Relaxed structures from a DFT study of the reaction La-O-H* + Zr(NMe2)4 → La-O-Zr(NMe2)3* + HNMe2 (next cycle's ligand exchange; following O-H* + LaCp3 → O-La(C5H5)2* + CpH and then O-La(C5H5)2* + H2O → O-La(C5H5)(OH)* + CpH and then O-La(C5H5)(OH)* + H2O → O-La(OH)2* + CpH; the grafted La is bonded to two O and two OH of the surface) on α-cristobalite SiO2(101) with 4.9 single silanols per nm²

They can include metastable forms, forms that only their symmetry keeps from distorting, and reference structures, such as a clean host or a free molecule. Many lattices were held, and may come from another functional. Learned potentials proposed many of the starting structures, and made any amorphous part.

A slab (8 C, 41 H, 1 La, 4 N, 66 O, 32 Si and 1 Zr atoms), relaxed in r2SCAN+rVV10 with the first 40 atoms held:
153
Lattice="12.8567 0 0 -2.0524 12.6918 0 0 0 27.5" pbc="T T F"
H 7.08 2.814 6
H 3.353 5.987 6
H -0.375 9.16 6
H 8.755 12.333 6
H 1.73 0.184 6.474
H 10.859 3.357 6.474
H 7.132 6.53 6.474
H 3.405 9.703 6.474
O 5.86 1.102 7.332
O 2.133 4.275 7.332
O 11.262 7.448 7.332
O 7.535 10.621 7.332
Si 6.589 2.542 7.355
Si 2.862 5.715 7.355
Si -0.866 8.888 7.355
Si 8.264 12.061 7.355
Si 2.254 0.294 7.843
O 9.266 0.518 7.774
Si 11.383 3.467 7.843
O 5.539 3.691 7.774
Si 7.656 6.64 7.843
O 1.812 6.864 7.774
Si 3.929 9.813 7.843
O 10.942 10.037 7.774
O 0 2.816 7.898
O 9.129 5.989 7.898
O 5.402 9.162 7.898
O 1.675 12.335 7.898
Si 5.232 0.017 8.345
O 2.383 1.84 8.29
Si 1.505 3.19 8.345
O 11.512 5.013 8.29
Si 10.634 6.363 8.345
O 7.785 8.186 8.29
Si 6.907 9.536 8.345
O 4.058 11.358 8.29
O 7.806 2.577 8.414
O 4.078 5.75 8.414
O 0.351 8.923 8.414
O 9.48 12.096 8.414
Si 9.112 1.722 8.851
O 10.408 2.682 8.866
Si 5.381 4.897 8.853
O 6.682 5.852 8.864
Si 1.649 8.065 8.855
O 2.955 9.019 8.866
Si 10.778 11.235 8.853
O -0.776 12.193 8.867
O 5.252 0.629 9.84
O 1.511 3.818 9.831
O 10.639 6.997 9.828
O 6.912 10.188 9.823
O 1.445 7.485 10.348
O 10.548 10.641 10.336
O 8.959 1.145 10.354
O 5.214 4.346 10.362
Si 4.493 0.423 11.247
O 9.121 5.366 11.237
O 5.424 8.529 11.212
O 0.016 2.179 11.259
Si 0.823 3.589 11.269
Si 9.943 6.767 11.259
Si 6.223 9.936 11.253
O 1.639 11.717 11.262
O 3.556 1.698 11.543
O -0.191 4.811 11.579
O 8.933 7.986 11.579
O 5.193 11.143 11.596
Si 9.386 1.387 11.899
Si 5.624 4.574 11.913
Si 1.89 7.732 11.888
Si 11.032 10.845 11.869
O 3.36 7.108 12.149
O -0.373 10.204 12.104
O 7.084 3.947 12.235
O 2.015 9.294 12.245
O -1.706 12.417 12.221
O 10.839 0.787 12.256
O 9.465 2.956 12.263
O 5.75 6.143 12.295
O 5.645 0.402 12.427
Si 12.414 1.119 12.405
O 1.956 3.598 12.419
Si 8.643 4.337 12.402
O 11.09 6.769 12.399
Si 4.898 7.514 12.373
O 7.368 9.955 12.395
Si 1.156 10.665 12.437
Si -0.425 5.926 12.734
Si 8.698 9.093 12.741
Si 4.981 12.283 12.714
O 8.27 0.615 12.787
Si 3.303 2.753 12.778
O 4.546 3.805 12.822
O 0.832 6.939 12.829
O 9.957 10.101 12.833
O 5.103 8.267 13.812
O -0.096 1.742 13.875
O 8.912 5.033 13.85
O 1.373 11.309 13.87
H 0.857 1.806 14.065
O 3.118 1.962 14.144
H 6.611 2.39 14.071
H 9.814 4.951 14.198
O -0.765 5.195 14.153
H 6.001 8.224 14.175
O 8.361 8.358 14.154
H 4.733 10.623 14.199
O 4.707 11.592 14.185
H -0.319 4.362 14.344
H 8.676 7.453 14.274
O 6.315 1.899 14.846
La 4.521 0.387 15.015
H 10.055 1.899 14.996
H 4.388 5.34 15.027
H 6.667 6.414 15.232
H 0.23 11.592 15.257
H 8.669 0.867 15.38
C 9.413 1.536 15.818
H 4.069 3.89 15.971
C 4.575 4.865 16.003
O 0.237 12.132 16.081
H -0.622 12.563 16.139
C 6.702 5.958 16.235
H 10.378 4.005 16.302
N 5.988 4.708 16.265
H 10.065 0.942 16.483
N 8.781 2.627 16.524
H 7.757 5.807 16.486
Zr 6.747 2.883 16.796
H 4.077 5.481 16.771
H 4.851 12.455 16.85
H 6.284 6.69 16.948
C 9.766 3.524 17.086
N 5.362 1.151 17.28
H 3.403 11.722 17.591
C 4.052 12.624 17.585
H 9.286 4.31 17.675
H 10.468 2.992 17.751
H 3.849 2.356 18.119
C 4.38 1.42 18.326
H 3.628 0.617 18.4
H 4.526 12.652 18.578
N 6.943 3.353 18.836
H 5.578 4.942 18.91
H 8.375 1.85 19.164
H 4.854 1.526 19.313
C 6.187 4.332 19.583
C 7.773 2.571 19.726
H 6.847 5.009 20.152
H 8.47 3.209 20.298
H 5.51 3.865 20.323
H 7.181 2.011 20.473

A slab (8 C, 41 H, 1 La, 4 N, 66 O, 32 Si and 1 Zr atoms), relaxed in r2SCAN+rVV10 with the first 40 atoms held:
153
Lattice="12.8567 0 0 -2.0524 12.6918 0 0 0 27.5" pbc="T T F"
H 7.08 2.814 6
H 3.353 5.987 6
H -0.375 9.16 6
H 8.755 12.333 6
H 1.73 0.184 6.474
H 10.859 3.357 6.474
H 7.132 6.53 6.474
H 3.405 9.703 6.474
O 5.86 1.102 7.332
O 2.133 4.275 7.332
O 11.262 7.448 7.332
O 7.535 10.621 7.332
Si 6.589 2.542 7.355
Si 2.862 5.715 7.355
Si -0.866 8.888 7.355
Si 8.264 12.061 7.355
Si 2.254 0.294 7.843
O 9.266 0.518 7.774
Si 11.383 3.467 7.843
O 5.539 3.691 7.774
Si 7.656 6.64 7.843
O 1.812 6.864 7.774
Si 3.929 9.813 7.843
O 10.942 10.037 7.774
O 0 2.816 7.898
O 9.129 5.989 7.898
O 5.402 9.162 7.898
O 1.675 12.335 7.898
Si 5.232 0.017 8.345
O 2.383 1.84 8.29
Si 1.505 3.19 8.345
O 11.512 5.013 8.29
Si 10.634 6.363 8.345
O 7.785 8.186 8.29
Si 6.907 9.536 8.345
O 4.058 11.358 8.29
O 7.806 2.577 8.414
O 4.078 5.75 8.414
O 0.351 8.923 8.414
O 9.48 12.096 8.414
Si 10.777 11.236 8.847
Si 9.111 1.718 8.854
O 10.405 2.683 8.866
Si 5.38 4.894 8.856
O 6.68 5.852 8.863
Si 1.65 8.065 8.853
O 2.954 9.02 8.864
O -0.777 12.192 8.866
O 5.255 0.644 9.835
O 1.507 3.836 9.82
O 10.646 7.011 9.822
O 6.901 10.198 9.821
O 1.458 7.474 10.344
O 10.533 10.638 10.325
O 8.979 1.116 10.353
O 5.22 4.33 10.361
O 9.125 5.412 11.25
O 5.408 8.579 11.241
Si 4.511 0.471 11.256
O 0.024 2.22 11.281
Si 0.828 3.631 11.264
Si 9.946 6.808 11.253
Si 6.216 9.981 11.26
O 1.651 11.766 11.274
O 3.574 1.75 11.539
O -0.19 4.857 11.56
O 8.945 8.036 11.564
O 5.209 11.2 11.616
Si 11.048 10.86 11.843
Si 9.408 1.389 11.894
Si 5.633 4.583 11.91
Si 1.906 7.75 11.878
O -0.359 10.208 12.046
O 9.491 2.972 12.181
O 7.101 3.984 12.239
O 5.762 6.163 12.243
O 3.367 7.125 12.171
O 2.037 9.319 12.192
O -1.681 12.434 12.176
O 10.865 0.81 12.283
O 5.66 0.465 12.433
Si 12.446 1.134 12.411
O 1.971 3.67 12.398
Si 8.662 4.338 12.376
O 11.089 6.813 12.4
Si 4.909 7.526 12.378
O 7.375 9.994 12.393
Si 1.163 10.677 12.409
Si -0.42 5.971 12.715
Si 8.709 9.143 12.725
Si 4.986 12.343 12.738
O 8.298 0.653 12.819
Si 3.299 2.797 12.78
O 4.546 3.849 12.843
O 0.835 6.979 12.827
O 9.98 10.134 12.831
O 5.145 8.22 13.841
O -0.01 1.711 13.888
O 9.006 4.952 13.858
O 1.339 11.271 13.863
H 0.954 1.834 14.016
O 3.03 2.003 14.127
H 9.956 4.976 14.067
O -0.779 5.232 14.131
H 6.066 8.239 14.14
O 8.36 8.404 14.14
H 4.731 10.69 14.229
O 4.695 11.657 14.204
H 8.845 7.597 14.341
H -0.279 4.439 14.357
H 5.739 4.649 14.94
H 0.008 11.682 15.044
La 4.383 0.37 15.077
H 6.817 6.063 15.09
O 6.006 1.898 15.33
H 1.138 0.093 15.636
H 7.954 4.06 15.558
C 6.332 5.245 15.637
O -0.127 12.262 15.828
H 8.684 1.153 16.057
N 7.323 4.378 16.293
H 3.604 3.754 16.388
H 5.669 5.663 16.396
H 8.588 6.014 16.826
H 4.481 12 16.824
C 9.048 1.171 17.091
H 9.993 1.741 17.102
Zr 6.258 2.379 17.161
C 8.116 5.127 17.272
H 3.007 11.112 17.309
H 9.299 0.133 17.37
C 3.629 4.044 17.445
H 3.503 5.139 17.49
N 4.995 0.55 17.58
C 3.663 11.975 17.556
H 8.887 4.478 17.691
H 2.738 3.607 17.932
N 8.056 1.748 17.977
N 4.856 3.609 18.075
H 7.461 5.459 18.082
H 1.179 12.366 18.396
H 4.123 11.733 18.527
C 3.938 0.499 18.582
H 3.373 1.433 18.58
C 8.498 1.755 19.35
H 9.412 2.358 19.492
C 4.904 3.958 19.474
H 4.34 0.353 19.599
H 4.866 5.049 19.633
H 8.728 0.739 19.713
H 5.833 3.599 19.935
H 7.726 2.168 20.009
H 4.065 3.521 20.044

A slab (8 C, 41 H, 1 La, 4 N, 66 O, 32 Si and 1 Zr atoms), relaxed in r2SCAN+rVV10 with the first 40 atoms held:
153
Lattice="12.8567 0 0 -2.0524 12.6918 0 0 0 27.5" pbc="T T F"
H 7.08 2.814 6
H 3.353 5.987 6
H -0.375 9.16 6
H 8.755 12.333 6
H 1.73 0.184 6.474
H 10.859 3.357 6.474
H 7.132 6.53 6.474
H 3.405 9.703 6.474
O 5.86 1.102 7.332
O 2.133 4.275 7.332
O 11.262 7.448 7.332
O 7.535 10.621 7.332
Si 6.589 2.542 7.355
Si 2.862 5.715 7.355
Si -0.866 8.888 7.355
Si 8.264 12.061 7.355
Si 2.254 0.294 7.843
O 9.266 0.518 7.774
Si 11.383 3.467 7.843
O 5.539 3.691 7.774
Si 7.656 6.64 7.843
O 1.812 6.864 7.774
Si 3.929 9.813 7.843
O 10.942 10.037 7.774
O 0 2.816 7.898
O 9.129 5.989 7.898
O 5.402 9.162 7.898
O 1.675 12.335 7.898
Si 5.232 0.017 8.345
O 2.383 1.84 8.29
Si 1.505 3.19 8.345
O 11.512 5.013 8.29
Si 10.634 6.363 8.345
O 7.785 8.186 8.29
Si 6.907 9.536 8.345
O 4.058 11.358 8.29
O 7.806 2.577 8.414
O 4.078 5.75 8.414
O 0.351 8.923 8.414
O 9.48 12.096 8.414
Si 5.382 4.896 8.849
Si 9.11 1.726 8.854
O 10.414 2.673 8.862
O 6.677 5.856 8.862
Si 1.649 8.063 8.855
O 2.951 9.023 8.865
Si 10.774 11.232 8.851
O -0.774 12.186 8.867
O 5.268 0.626 9.844
O 1.497 3.807 9.842
O 10.665 7.023 9.8
O 6.921 10.188 9.827
O 5.212 4.321 10.346
O 10.531 10.617 10.323
O 8.934 1.196 10.371
O 1.464 7.484 10.354
O 9.184 5.336 11.197
Si 9.961 6.753 11.219
O 5.413 8.539 11.2
Si 4.527 0.438 11.258
O 0.059 2.171 11.308
Si 0.844 3.594 11.309
Si 6.251 9.921 11.262
O 1.661 11.728 11.252
O 8.923 7.97 11.482
O 3.593 1.698 11.578
O -0.16 4.815 11.646
O 5.239 11.14 11.627
Si 9.394 1.455 11.907
Si 5.676 4.562 11.878
Si 1.907 7.703 11.897
Si 10.997 10.811 11.86
O -0.382 10.187 12.065
O 10.832 0.784 12.202
O 7.128 3.93 12.193
O 5.788 6.139 12.23
O 3.385 7.111 12.171
O 2.018 9.282 12.248
O -1.734 12.379 12.204
O 9.488 2.994 12.343
O 11.135 6.843 12.321
Si 1.14 10.632 12.334
O 5.676 0.39 12.445
Si 12.405 1.093 12.41
O 2.004 3.59 12.435
Si 4.933 7.497 12.355
O 7.381 9.89 12.419
Si 8.684 4.42 12.472
Si 8.711 8.995 12.713
Si 5.037 12.301 12.715
O 8.295 0.653 12.808
Si 3.353 2.769 12.809
O 4.598 3.825 12.826
Si -0.437 5.962 12.77
O 9.959 10.027 12.83
O 0.862 6.934 12.857
O 8.91 5.193 13.831
O 5.193 8.206 13.811
O 1.374 11.37 13.761
O -0.194 1.637 13.915
H 6.614 2.7 13.994
H 8.643 7.174 14.011
O 8.406 8.131 14.061
H 6.129 8.227 14.069
H 0.716 1.855 14.159
O 3.248 1.994 14.194
O -0.782 5.333 14.221
O 4.769 11.666 14.22
H 11.114 5.206 14.323
H 4.78 10.701 14.29
H 1.3 11.025 14.702
O 6.458 2.255 14.839
H 10.129 0.219 14.853
H 10.706 2.662 14.944
La 4.749 0.524 15.078
H 5.535 4.541 15.12
H 7.942 4.834 15.098
H 6.025 6.228 15.381
C 6.045 5.219 15.805
C 9.732 0.293 15.875
C 10.342 2.643 15.977
N 7.435 4.774 16.033
H 6.837 12.292 15.953
N 9.309 1.641 16.18
H 9.952 3.649 16.202
O 1.772 11.491 16.232
H 8.141 6.743 16.381
Zr 7.582 2.54 16.649
H 11.206 2.481 16.639
H 8.47 12.648 16.563
H 5.5 5.245 16.756
C 8.138 5.764 16.873
H 9.171 5.454 17.036
H 1.537 10.928 16.971
H 4.399 2.688 17.109
N 5.937 1.243 17.282
H 3.855 1.107 17.729
C 4.688 1.836 17.743
H 7.645 5.851 17.842
H 5.315 12.507 17.886
C 6.398 0.215 18.209
H 3.644 12.06 18.252
N 7.966 3.137 18.616
H 9.928 2.4 18.744
H 4.747 2.204 18.777
H 6.09 4.067 18.874
H 6.528 0.612 19.227
C 9.202 2.949 19.347
C 6.997 3.822 19.44
H 9.654 3.913 19.638
H 7.392 4.769 19.844
H 9.039 2.381 20.279
H 6.687 3.216 20.31

A slab (8 C, 41 H, 1 La, 4 N, 66 O, 32 Si and 1 Zr atoms), relaxed in r2SCAN+rVV10 with the first 40 atoms held:
153
Lattice="12.8567 0 0 -2.0524 12.6918 0 0 0 27.5" pbc="T T F"
H 7.08 2.814 6
H 3.353 5.987 6
H -0.375 9.16 6
H 8.755 12.333 6
H 1.73 0.184 6.474
H 10.859 3.357 6.474
H 7.132 6.53 6.474
H 3.405 9.703 6.474
O 5.86 1.102 7.332
O 2.133 4.275 7.332
O 11.262 7.448 7.332
O 7.535 10.621 7.332
Si 6.589 2.542 7.355
Si 2.862 5.715 7.355
Si -0.866 8.888 7.355
Si 8.264 12.061 7.355
Si 2.254 0.294 7.843
O 9.266 0.518 7.774
Si 11.383 3.467 7.843
O 5.539 3.691 7.774
Si 7.656 6.64 7.843
O 1.812 6.864 7.774
Si 3.929 9.813 7.843
O 10.942 10.037 7.774
O 0 2.816 7.898
O 9.129 5.989 7.898
O 5.402 9.162 7.898
O 1.675 12.335 7.898
Si 5.232 0.017 8.345
O 2.383 1.84 8.29
Si 1.505 3.19 8.345
O 11.512 5.013 8.29
Si 10.634 6.363 8.345
O 7.785 8.186 8.29
Si 6.907 9.536 8.345
O 4.058 11.358 8.29
O 7.806 2.577 8.414
O 4.078 5.75 8.414
O 0.351 8.923 8.414
O 9.48 12.096 8.414
Si 9.108 1.722 8.848
O 10.408 2.677 8.865
Si 5.377 4.896 8.85
O 6.683 5.846 8.863
Si 1.65 8.066 8.851
O 2.954 9.02 8.864
Si 10.778 11.236 8.856
O -0.775 12.191 8.864
O 5.272 0.631 9.838
O 1.521 3.819 9.831
O 6.933 10.196 9.818
O 10.646 6.945 9.851
O 8.922 1.149 10.347
O 1.452 7.485 10.341
O 10.567 10.657 10.35
O 5.164 4.348 10.35
Si 4.526 0.408 11.245
O 0.036 2.162 11.226
O 5.505 8.47 11.171
Si 6.267 9.897 11.248
O 1.672 11.705 11.248
Si 0.845 3.571 11.274
Si 10 6.728 11.312
O 9.146 5.352 11.352
O 3.587 1.671 11.56
O -0.16 4.79 11.613
O 9.009 7.973 11.607
O 5.203 11.072 11.608
Si 9.384 1.364 11.882
Si 5.627 4.535 11.889
Si 1.929 7.732 11.87
Si 11.059 10.856 11.883
O 7.074 3.845 12.11
O 3.404 7.101 12.094
O -0.342 10.214 12.109
O 10.844 0.748 12.16
O 2.06 9.294 12.23
O -1.681 12.429 12.245
O 9.451 2.913 12.311
O 5.781 6.097 12.306
Si 4.944 7.481 12.336
O 5.684 0.37 12.423
Si 12.402 1.116 12.369
O 1.976 3.547 12.425
O 11.158 6.73 12.439
O 7.41 9.926 12.39
Si 1.193 10.658 12.425
Si 8.603 4.291 12.452
Si 5.011 12.23 12.706
O 8.305 0.549 12.785
Si 3.326 2.725 12.792
O 4.561 3.785 12.829
Si -0.341 5.906 12.783
O 0.886 6.959 12.828
Si 8.747 9.08 12.756
O 9.992 10.107 12.852
O -0.227 1.794 13.838
O 5.128 8.274 13.761
O 8.742 4.942 13.916
O 1.437 11.302 13.857
H 6.634 2.379 13.961
H 0.692 1.819 14.144
H 6.031 8.274 14.114
O 3.186 1.932 14.167
O -0.437 5.207 14.241
O 8.398 8.346 14.171
H 4.705 10.595 14.204
O 4.728 11.566 14.191
H -0.603 4.257 14.26
H 8.725 7.443 14.29
H 8.619 4.331 14.734
O 6.384 1.97 14.8
H 3.946 5.366 14.912
La 4.608 0.382 14.988
H 10.274 2.523 14.98
H 8.81 1.529 15.087
H 6.258 6.482 15.148
H 0.992 10.951 15.514
C 9.448 2.219 15.642
H 3.672 3.891 15.834
C 4.121 4.888 15.887
N 8.682 3.373 16.11
H 10.333 4.704 16.193
N 5.532 4.803 16.2
C 6.201 6.085 16.17
O 1.194 11.358 16.395
H 9.908 1.671 16.482
H 7.226 5.997 16.546
Zr 6.612 3.148 16.643
H 3.574 5.473 16.645
H 7.069 0.047 16.819
H 5.681 6.828 16.797
C 9.572 4.263 16.855
H 0.766 10.85 17.088
N 5.43 1.323 17.229
H 9.01 5.077 17.32
C 6.302 0.208 17.59
H 10.101 3.727 17.656
H 3.692 11.952 17.708
H 3.847 2.45 18.047
C 4.46 1.573 18.289
H 3.775 0.72 18.429
H 6.827 0.376 18.544
N 6.97 3.6 18.658
H 8.529 2.191 18.786
H 5.5 5.07 18.92
H 4.949 1.772 19.254
C 7.959 2.877 19.424
C 6.25 4.528 19.501
H 8.688 3.557 19.9
H 6.927 5.268 19.963
H 7.509 2.279 20.237
H 5.731 4.019 20.333

A slab (8 C, 41 H, 1 La, 4 N, 66 O, 32 Si and 1 Zr atoms), relaxed in r2SCAN+rVV10 with the first 40 atoms held:
153
Lattice="12.8567 0 0 -2.0524 12.6918 0 0 0 27.5" pbc="T T F"
H 7.08 2.814 6
H 3.353 5.987 6
H -0.375 9.16 6
H 8.755 12.333 6
H 1.73 0.184 6.474
H 10.859 3.357 6.474
H 7.132 6.53 6.474
H 3.405 9.703 6.474
O 5.86 1.102 7.332
O 2.133 4.275 7.332
O 11.262 7.448 7.332
O 7.535 10.621 7.332
Si 6.589 2.542 7.355
Si 2.862 5.715 7.355
Si -0.866 8.888 7.355
Si 8.264 12.061 7.355
Si 2.254 0.294 7.843
O 9.266 0.518 7.774
Si 11.383 3.467 7.843
O 5.539 3.691 7.774
Si 7.656 6.64 7.843
O 1.812 6.864 7.774
Si 3.929 9.813 7.843
O 10.942 10.037 7.774
O 0 2.816 7.898
O 9.129 5.989 7.898
O 5.402 9.162 7.898
O 1.675 12.335 7.898
Si 5.232 0.017 8.345
O 2.383 1.84 8.29
Si 1.505 3.19 8.345
O 11.512 5.013 8.29
Si 10.634 6.363 8.345
O 7.785 8.186 8.29
Si 6.907 9.536 8.345
O 4.058 11.358 8.29
O 7.806 2.577 8.414
O 4.078 5.75 8.414
O 0.351 8.923 8.414
O 9.48 12.096 8.414
Si 9.11 1.722 8.85
O 10.408 2.68 8.866
Si 5.381 4.896 8.855
O 6.682 5.852 8.863
Si 1.648 8.065 8.854
O 2.954 9.018 8.866
Si 10.778 11.236 8.853
O -0.776 12.192 8.866
O 5.256 0.63 9.839
O 1.518 3.817 9.831
O 10.643 6.994 9.829
O 6.916 10.187 9.824
O 1.435 7.479 10.343
O 10.55 10.65 10.34
O 8.947 1.147 10.353
O 5.216 4.349 10.365
Si 4.504 0.414 11.248
O 0.029 2.165 11.244
O 9.133 5.359 11.24
O 5.439 8.515 11.208
Si 0.834 3.576 11.269
Si 9.954 6.76 11.262
Si 6.236 9.925 11.256
O 1.662 11.701 11.256
O 3.557 1.678 11.553
O -0.185 4.792 11.584
O 8.947 7.98 11.588
O 5.203 11.127 11.605
Si 9.389 1.38 11.894
Si 5.627 4.567 11.918
Si 1.892 7.716 11.88
Si 11.042 10.848 11.871
O 3.366 7.091 12.119
O -0.362 10.202 12.091
O 10.844 0.774 12.225
O 7.091 3.942 12.233
O 2.021 9.276 12.242
O -1.694 12.418 12.234
O 9.471 2.946 12.268
O 5.751 6.134 12.313
O 5.659 0.397 12.425
Si 12.415 1.116 12.395
O 1.964 3.581 12.422
Si 8.65 4.329 12.403
O 11.105 6.758 12.399
Si 4.898 7.506 12.366
O 7.382 9.944 12.397
Si 1.168 10.651 12.427
Si -0.415 5.909 12.737
Si 8.715 9.089 12.747
Si 4.992 12.274 12.716
O 8.283 0.603 12.793
Si 3.309 2.736 12.787
O 4.554 3.786 12.823
O 0.843 6.92 12.828
O 9.972 10.101 12.837
O 5.077 8.275 13.8
O -0.136 1.765 13.861
O 8.916 5.022 13.854
O 1.39 11.291 13.861
H 0.802 1.77 14.112
H 6.616 2.387 14.089
O 3.134 1.947 14.156
H 9.818 4.944 14.2
O -0.753 5.178 14.157
H 5.953 8.201 14.206
O 8.392 8.357 14.165
H 4.724 10.62 14.201
O 4.712 11.59 14.19
H -0.343 4.321 14.324
H 8.696 7.447 14.274
O 6.315 1.902 14.867
La 4.536 0.371 15.015
H 10.01 2.101 15.045
H 4.284 5.35 14.959
H 6.62 6.393 15.125
H 8.662 1.002 15.382
H 0.533 11.247 15.416
C 9.377 1.682 15.848
H 3.964 3.927 15.942
C 4.474 4.9 15.946
C 6.612 5.984 16.148
N 5.886 4.742 16.208
O 0.629 11.698 16.29
H 10.257 4.154 16.434
H 7.655 5.836 16.445
H 10.047 1.091 16.496
N 8.699 2.723 16.591
H 3.982 5.539 16.7
H -0.243 11.774 16.686
Zr 6.653 2.94 16.803
H 6.175 6.75 16.813
H 4.803 12.492 16.911
C 9.649 3.631 17.195
N 5.297 1.184 17.293
C 4.008 12.681 17.647
H 3.37 11.776 17.697
H 9.136 4.384 17.799
H 10.358 3.1 17.853
H 3.731 2.368 18.061
C 4.29 1.459 18.313
H 3.564 0.634 18.404
H 6.548 0.069 18.631
N 6.765 3.473 18.835
H 5.414 5.076 18.813
H 4.74 1.618 19.304
H 8.172 1.971 19.259
C 5.994 4.482 19.524
C 7.551 2.709 19.779
H 6.642 5.172 20.093
H 5.289 4.046 20.256
H 8.229 3.358 20.362
H 6.926 2.171 20.515

A slab (8 C, 41 H, 1 La, 4 N, 66 O, 32 Si and 1 Zr atoms), relaxed in r2SCAN+rVV10 with the first 40 atoms held:
153
Lattice="12.8567 0 0 -2.0524 12.6918 0 0 0 27.5" pbc="T T F"
H 7.08 2.814 6
H 3.353 5.987 6
H -0.375 9.16 6
H 8.755 12.333 6
H 1.73 0.184 6.474
H 10.859 3.357 6.474
H 7.132 6.53 6.474
H 3.405 9.703 6.474
O 5.86 1.102 7.332
O 2.133 4.275 7.332
O 11.262 7.448 7.332
O 7.535 10.621 7.332
Si 6.589 2.542 7.355
Si 2.862 5.715 7.355
Si -0.866 8.888 7.355
Si 8.264 12.061 7.355
Si 2.254 0.294 7.843
O 9.266 0.518 7.774
Si 11.383 3.467 7.843
O 5.539 3.691 7.774
Si 7.656 6.64 7.843
O 1.812 6.864 7.774
Si 3.929 9.813 7.843
O 10.942 10.037 7.774
O 0 2.816 7.898
O 9.129 5.989 7.898
O 5.402 9.162 7.898
O 1.675 12.335 7.898
Si 5.232 0.017 8.345
O 2.383 1.84 8.29
Si 1.505 3.19 8.345
O 11.512 5.013 8.29
Si 10.634 6.363 8.345
O 7.785 8.186 8.29
Si 6.907 9.536 8.345
O 4.058 11.358 8.29
O 7.806 2.577 8.414
O 4.078 5.75 8.414
O 0.351 8.923 8.414
O 9.48 12.096 8.414
Si 9.11 1.722 8.85
O 10.408 2.68 8.866
Si 5.381 4.897 8.855
O 6.682 5.852 8.863
Si 1.649 8.065 8.854
O 2.955 9.018 8.866
Si 10.778 11.236 8.853
O -0.776 12.192 8.866
O 5.254 0.63 9.839
O 1.519 3.817 9.831
O 10.641 6.994 9.829
O 6.914 10.188 9.823
O 1.439 7.479 10.343
O 10.549 10.648 10.339
O 8.945 1.146 10.352
O 5.214 4.349 10.364
Si 4.501 0.417 11.248
O 0.023 2.171 11.243
O 9.126 5.364 11.243
O 5.438 8.517 11.209
Si 0.831 3.579 11.268
Si 9.95 6.763 11.263
Si 6.232 9.928 11.255
O 1.654 11.708 11.257
O 3.558 1.685 11.55
O -0.184 4.8 11.579
O 8.946 7.985 11.586
O 5.198 11.129 11.603
Si 9.386 1.382 11.893
Si 5.625 4.568 11.917
Si 1.892 7.721 11.881
Si 11.039 10.851 11.871
O 3.365 7.098 12.127
O -0.366 10.204 12.094
O 10.84 0.775 12.225
O 7.087 3.941 12.233
O 2.019 9.282 12.238
O -1.697 12.422 12.228
O 9.468 2.949 12.266
O 5.751 6.136 12.309
O 5.655 0.396 12.425
Si 12.41 1.119 12.393
O 1.96 3.583 12.422
Si 8.646 4.331 12.404
O 11.101 6.76 12.4
Si 4.899 7.508 12.368
O 7.379 9.95 12.395
Si 1.164 10.656 12.429
Si -0.417 5.913 12.735
Si 8.711 9.094 12.746
Si 4.989 12.275 12.715
O 8.279 0.605 12.79
Si 3.306 2.739 12.786
O 4.549 3.792 12.823
O 0.84 6.927 12.827
O 9.968 10.105 12.837
O 5.084 8.272 13.804
O -0.14 1.767 13.859
O 8.909 5.023 13.856
O 1.387 11.293 13.863
H 0.798 1.77 14.112
H 6.608 2.398 14.081
O 3.133 1.948 14.155
H 9.807 4.937 14.209
O -0.751 5.18 14.154
H 5.97 8.218 14.192
O 8.379 8.361 14.162
H 4.725 10.62 14.201
O 4.711 11.59 14.189
H -0.336 4.325 14.321
H 8.692 7.455 14.28
O 6.314 1.905 14.857
La 4.538 0.373 15.014
H 4.306 5.344 14.987
H 10.026 1.997 15.054
H 6.609 6.421 15.186
H 8.649 0.94 15.403
H 0.546 11.241 15.427
C 9.378 1.612 15.861
H 3.998 3.899 15.943
C 4.499 4.877 15.966
N 5.912 4.728 16.228
C 6.625 5.979 16.195
O 0.65 11.691 16.3
H 10.319 4.065 16.406
H 10.029 1.017 16.526
H 7.675 5.832 16.467
N 8.721 2.682 16.579
H 3.998 5.496 16.73
H -0.215 11.752 16.714
Zr 6.68 2.92 16.8
H 6.194 6.72 16.891
H 4.829 12.478 16.902
C 9.686 3.58 17.171
N 5.319 1.166 17.289
H 9.186 4.363 17.748
H 3.423 11.77 17.741
C 4.05 12.678 17.653
H 10.372 3.05 17.855
H 3.751 2.345 18.06
C 4.321 1.444 18.316
H 3.605 0.613 18.427
H 6.614 0.099 18.622
N 6.813 3.436 18.836
H 5.443 5.023 18.833
H 8.243 1.952 19.243
H 4.782 1.62 19.299
C 6.036 4.433 19.536
C 7.615 2.678 19.771
H 6.681 5.128 20.102
H 5.343 3.986 20.272
H 8.286 3.332 20.356
H 7.001 2.126 20.507
